Calculated properties

Ta2Se [C2/m]; DFT (r2SCAN); ε2 at 3 eV excluding the intraband (Drude) term: 14; ε2 at 5 eV excluding the intraband (Drude) term: 12